crystal & case & method & Hirshfeld spin density on the OH group & lowest Hirshfeld spin population on one C atom that bears no H & highest Hirshfeld spin population on one C atom that bears no H & Hirshfeld spin on the O not bound to H & Hirshfeld spin population per CH group (minimum value) & highest Hirshfeld spin population among the CH groups \\
\hline
gaseous PhCOOH⁺ & doublet, cation of: benzoic acid & ωB97X-D3(BJ) & 0.00 & 0.00 & 0.04 & 0.01 & 0.03 & 0.36 \\